Q: What does r2SCAN+rVV10//rev-vdW-DF2 give for the reaction Mo((CH3)3CN)2(N(CH3)2)2* → Mo((CH3)3CN)2(CH3NCH2)(N(CH3)2)* + H* on Si-terminated tetragonal MoSi2(112) precovered with 3.6 I per nm² (periodic surface cell of 1.65 square nanometres) (remark: the same calculation in rev-vdW-DF2 missed its lab check on clean surfaces' barriers; it binds differently on the clean surface)?
A: The energy of the transition state less that on the clean surface, both relative to the gas is 0.59 eV.

Task: estimate the DFT (r2SCAN) result for the B_Ga–H_i complex in ZB GaAs (charge -1, C3v symmetry, local vibrational mode: the 3rd highest of 4, 2-fold degenerate).
Answer: isotope shift of the harmonic wavenumber (¹⁰B in place of ¹¹B at the defect's B) 23.7 cm-1

Task: estimate the HSE06-D3//r2SCAN+rVV10 result for MoO2Cl2 on the clean SrO-terminated tetragonal SrTiO3(001) surface (undissociated, 0.83 molecules/nm²) (remark: not checked against measurements; the real surface's reconstruction is left out).
Answer: adsorption energy (negative if bound) -4.11 eV

Task: estimate the DFT-PBEsol result for the noncentrosymmetric orthorhombic Pca2₁ polymorph of ZrO2 (in-plane lattice fixed to the polar phase's (101) plane at +3% biaxial strain, most stable orientation of this phase) (remark: not checked against measurements).
Answer: shortest edge of the pseudocubic cell 5.079 Å, middle edge of the pseudocubic cell 5.202 Å and longest edge of the pseudocubic cell 5.277 Å

Task: estimate the RPBE on rescaled r2SCAN geometries result for the substitutional Al-Ti pair (both on Mo sites) in Mo (space group Im-3m, cubic) (separated by 3.10 Å, their lattice sites by 3.15 Å, 4 host atoms adjacent to both, 108-site supercell) (remark: the same calculation in r2SCAN missed its lab check on indium's pairs in Cu and Ag).
Answer: binding energy (positive if they attract) -0.094 eV

Task: estimate the rev-vdW-DF2 result for CH3CH(CH3)OH adsorbed on Ru(0001) precovered with 5.9 CH3 per nm² (1.02 nm² cell) (remark: this method missed its lab check on clean surfaces).
Answer: adsorption energy (negative if bound) -0.59 eV and change in adsorption energy from the clean surface (positive if weaker) 0.32 eV

Task: estimate the optB86b-vdW result for a bilayer of GaSe-type GaInS2 (S-Ga-In-S from the bottom) on GaSe-type GaInS2 (S-In-Ga-S from the bottom) in AbbA BccB stacking (sites labeled bottom to top, uppercase for anions and lowercase for cations) (remark: not checked against measurements).
Answer: interlayer spacing between the facing atomic planes 3.050 Å, electrostatic potential step (vacuum above minus below) -6.4 mV, interlayer shear mode of rigid layers 16.2 cm-1, interlayer breathing mode of rigid layers 28.3 cm-1 and mean electrostatic potential at the upper layer's atoms minus the lower's -6.3 mV

Task: estimate the r2SCAN+rVV10 result for the 8-formula-unit BaTiO3 perovskite supercell with 1 Ta substituted for Ti and 1 N for O (lowest-energy arrangement identified, zero stress, space group Cm (No. 8)) (remark: not checked against measurements).
Answer: largest displacement of O from its ideal site 0.06 Å and largest displacement of N from its ideal site 0.03 Å

Task: estimate the HSE06 on r2SCAN geometries result for an Ir atom inserted into amorphous La2O3 (Fermi level at the middle of the band gap) (remark: not checked against measurements; a learned potential made the glass).
Answer: most stable charge state 2 e

Q: What does r2SCAN ΔSCF on r2SCAN+rVV10 geometries give for a surface Al atom (bonded to 3 N, and to O of the adsorbate; 1.8 Å below the adsorbate-free surface's top heavy atom) beside intact adsorbed H2O on AlN(0001) surface with three F atoms per four surface Al atoms (1.00 nm⁻² coverage) (remark: its lab check passed, but had no case like this; the slab has an unscreened polarization field; a bond of the surface opens)?
A: The final-state (screening) part of the Al 2p3/2 shift (relative to the substrate's own line) is 0.33 eV.

Task: estimate the hybrid DFT (HSE06) result for the Ca_Al–F_O complex in corundum (Al2O3) (charge +1, spin 1/2, about C1 symmetry, nucleus: Al with 6 O at 1.80 to 2.03 Å, 2.0 Å from the atom with the most spin).
Answer: quadrupole coupling eQVzz/h of ²⁷Al 5.06 MHz, field-gradient asymmetry η 0.36, net spin on the atom (in its Voronoi cell) -0.007 electrons, net s spin on the atom (in its PAW sphere) -0.002 electrons, net p spin on the atom (in its PAW sphere) -0.003 electrons and net d spin on the atom (in its PAW sphere) -0.002 electrons

Q: What does LC-ωPBE-D3(BJ)/SMD//B3LYP-D4 give for the aqueous cleavage of the Si-O bond of SiF3-OSi(OSiH3)3 (a cluster model of SiO2) by water (helped by H3PO4) (3 further explicit waters, etchant at 1 mol/L, associative path) (remark: this method missed its lab check; no saddle was found, so a constrained structure stands in for it)?
A: The Gibbs energy of the first transition state relative to the separated reactants (Si-O forms, 25 °C) is 27.6 kJ/mol.

Q: What does DFT-PBEsol give for Cl_Si in PtSi (space group Pnma, orthorhombic) (remark: not checked against measurements; the crystal distorts easily, so it may depend on the cell)?
A: The formation energy relative to that of Cl's most stable site (extreme Si-rich limit, where a native defect costs no energy) is 0.66 eV.

Task: estimate the ωB97M-V/SMD//B3LYP-D4 result for the intermediate in the aqueous cleavage of the Si-F bond of Si(OH)3-F by OH⁻ (1 further explicit water, etchant at 1 mol/L, associative path; at this point: adduct).
Answer: Si-F Wiberg bond order (bond to the leaving group) 0.45, intrinsic atomic orbital charge on the central Si 1.90 e and intrinsic atomic orbital charge on the leaving F -0.68 e

Q: What does HISS give for C on Si's site near the interface of SiO2 on 4H-SiC(1-100) (1.3 Å into the 4H-SiC from interface 2, at a site bonded to 3 C + 1 O, Fermi level at the VBM of 4H-SiC, against graphite and Si) (remark: one site in one model; includes a wider rearrangement of the stack; its rebonding leaves an atom further out short of a bond; not checked against measurements)?
A: The formation energy (charge +2) is 5.78 eV.

Task: estimate the DFT (r2SCAN) result for an In atom (bonded to 5 O; to 6 O without the defect; 2.80 Å from the defect) at an O vacancy holding one H (charge -1; as H on metal; the missing O was bonded to 3 In and 1 Ga; nearest metals In at 1.8 Å, Ga at 1.9 Å, In at 2.4 Å, In at 2.8 Å and In at 3.4 Å) in amorphous In-Ga-Zn oxide (In:Ga:Zn = 10:1:1) (remark: not checked against measurements; a learned potential made the glass; it may ionize in a larger cell; metals trap two of the electrons, and in HSE06 such forms are almost never as stable as charge +1; without the cell's charged background, about 0.2 eV higher per unit of positive charge; with the core hole its sign may differ).
Answer: initial-state In 1s binding-energy shift (relative to its element's mean in the defect-free film) 0.19 eV and initial-state In 1s binding-energy shift (relative to the same atom without the defect) 0.27 eV

Q: What does DD-PBE0 on HSE06 geometries give for Sn_Hf in hafnon (HfSiO4) (charge +1, spin 1/2, about C1 symmetry, nucleus: Si with 4 O at 1.61 to 1.66 Å, 2.94 Å from the atom with the most spin)?
A: The net spin on the atom (in its Voronoi cell) is -0.004 electrons.

Q: What does r2SCAN with a full core hole give for an O atom (neighbours Ga at 1.92 Å (which has 5 O), Zn at 1.95 Å (4 O), Zn at 2.02 Å (4 O), Zn at 2.15 Å (5 O)) in amorphous Ga-Zn oxide (Ga:Zn = 1:5) (defect-free, quenched sample 1, 1 eV broadening, energy scale calibrated to ZnO's measured peak) (remark: such values missed their lab check; a learned potential made the glass)?
A: The onset of the O K-edge absorption (where the cross-section reaches 0.25 Mb) is 532.40 eV, the centroid of the O K-edge absorption (over 528 to 548 eV) is 538.48 eV, the peak energy of the O K-edge absorption (1st of 2 peaks) is 535.3 eV and the peak energy of the O K-edge absorption (2nd of 2 peaks) is 540.9 eV.

Task: estimate the DFT (r2SCAN) result for the bound N–vacancy pair, with the vacancy on the Ta site, in Ta2AlC (space group P6_3/mmc, hexagonal) (N adjacent to 3 Al and 1 Ta, including the cost of creating the vacancy, NH3 as N source with H2 as by-product, elemental reservoir for the removed Ta) (remark: not checked against measurements; a site further from the vacancy may bind it more).
Answer: solution energy (without zero-point energy) 3.41 eV and solution energy (with zero-point energy) 3.00 eV

Task: estimate the HSE06+D3(BJ) result for the N-decorated V_O near the interface of amorphous Al2O3 on SnO(001) (d_int = 2.7 Å (in SnO, from interface #1)) (remark: one site in one model; shallow levels aren't counted).
Answer: stable charge across the gap of SnO -1 e

Q: What does DFT (r2SCAN) give for Ni substituting for Al at the coincidence interface of Al3Sc(111) with Ti(0001) (substituting for Al 1.2 Å from the interface plane, one solute atom per 0.87 nm², matched at 1:4 surface cells, rotated by 0°, Ti strained by -1.6% and -1.6%) (remark: not checked against measurements; an idealized interface, with no sites tried inside the Ti)?
A: The segregation energy from a substitutional site in bulk Al3Sc (negative if bound) is 0.54 eV.

Task: estimate the ωB97M-V//ωB97X-D3(BJ) result for the gas-phase dissociation LaH(OEt)2⁻ → La(OEt)2⁻ + H (remark: not checked against measurements).
Answer: dissociation energy at 0 K 2.69 eV

Task: estimate the hybrid DFT (HSE06) result for Te_Se in cristobalite-like GeSe2 (space group I-42d, tetragonal).
Answer: distance from the Te atom to its nearest neighbour, Ge (charge +1) 2.62 Å, displacement of the Te atom from the lattice site (charge +1) 0.35 Å, distance from the Te atom to its nearest neighbour, Ge (charge 0) 2.55 Å, displacement of the Te atom from the lattice site (charge 0) 0.19 Å, distance from the Te atom to its nearest neighbour, Ge (charge -2) 2.55 Å and displacement of the Te atom from the lattice site (charge -2) 0.60 Å

Q: What does ωB97M-V//r2SCAN+rVV10 give for CO on α-cristobalite SiO2 (101) with 4.9 OCH3 per square nanometre (undissociated, 0.61 molecules/nm²) (remark: not checked against measurements; at best metastable, as a reacted form is lower in r2SCAN+rVV10)?
A: The adsorption energy (negative if bound) is -0.14 eV.

Task: estimate the CCSD(T)//ωB97X-D3(BJ) result for gaseous W(CO)3(NH3) (name: amminetricarbonyltungsten) (remark: not checked against measurements).
Answer: vertical ionization energy 7.40 eV, adiabatic ionization energy 7.27 eV, vertical electron affinity 0.85 eV, adiabatic electron affinity 1.04 eV and anion vertical detachment energy 1.17 eV

Q: What does a mean-field microkinetic model on r2SCAN+rVV10//rev-vdW-DF2 (worse than guessing on published processes) give for thermal ALD of TiSi2 films on a (021)-oriented, Si-terminated C49-TiSi2 substrate (axes a < c < b) by successive exposures to TiF4 and SiH4 (doses: 10 Pa for 2 s then 100 Pa for 10 s, with 5 s purges) (remark: this model missed its lab check; some by-products' volatility is assumed; no growth of TiSi2; that may be false, as this functional puts deposition too far uphill)?
A: The net Si growth per cycle (100 °C) is 0.00 atoms/nm², the net Ti growth per cycle (100 °C) is 0.00 atoms/nm², the net Si growth per cycle (200 °C) is 0.087 atoms/nm² and the net Ti growth per cycle (200 °C) is 0.044 atoms/nm².

Task: estimate the LAK on r2SCAN geometries result for a Ga atom (bonded to 5 O; to 4 O without the defect; 3.92 Å from the defect) at an O vacancy (charge +2; the missing O was bonded to 1 In and 2 Ga; nearest metals In at 1.9 Å, Ga at 2.0 Å, Ga at 2.6 Å, Ga at 2.7 Å and In at 3.3 Å) in a-In-Ga-O (cation ratio In:Ga = 1:5) (remark: such values missed their lab check; a learned potential made the glass; includes a lasting rearrangement of the glass).
Answer: quadrupole coupling C_Q of ⁷¹Ga -27.6 MHz

Task: estimate the DFT-PBEsol result for a single adsorbed iridium atom on (111)-oriented platinum strained 1.5% in biaxial tension (remark: not checked against measurements; functionals disagree on its spin).
Answer: hopping diffusion barrier in the easiest direction 0.515 eV

Q: What does hybrid DFT (HSE06) give for Al on Si's site next to B on C's site in 3C-SiC (space group F-43m) (3C polytype, charge -1, spin 1/2, about C3v symmetry, nucleus: Al with 3 C at 1.96 Å and 1 B at 2.13 Å, part of the defect, 2.13 Å from the atom with the most spin) (remark: the isotropic part lacks core polarization)?
A: The isotropic ²⁷Al hyperfine coupling a is 76.3 MHz and the axial ²⁷Al hyperfine coupling b (A∥ = a + 2b) is 29.0 MHz.

Q: What does HSE06 on r2SCAN+rVV10 geometries give for N:HfO2 (antipolar Pbca, N on 3.12% of anion sites, compensating V_O on 1.56% of O sites) (Hf32O61N2 supercell in its lowest-energy orientation, clamped to the 0% biaxially strained (111) plane of the polar phase) (remark: not checked against measurements)?
A: The energy relative to the polar Pca21 film is -11.1 meV per formula unit.

Q: What does hybrid DFT (HSE06) give for the Fe_Y–V_Y complex in C-type Y2O3 (in the lowest-energy configuration along its migration path) (remark: a rival form or path lies close; not checked against measurements)?
A: The relaxation volume (charge -3, Fermi level at the valence band top) is 5.5 Å³ and the relaxation volume (charge -3, Fermi level at the conduction band bottom) is -8.5 Å³.

Task: estimate the DFT (r2SCAN) result for P on O's site in beta-Ga2O3 (space group C2/m) (on the O site with 4 Ga neighbours at a mean 2.01 Å, and after taking an electron on the O site with 3 Ga neighbours at a mean 1.87 Å, net spin 0 μB at charge +7 and 1 μB at charge +6) (remark: it has rearranged away from the named sites; the same atoms are lower as another defect; one charge is never the lowest (negative U); an unsure charge correction; such values missed their lab check).
Answer: relaxation energy (charge +7, from the geometry of charge +6) 2.16 eV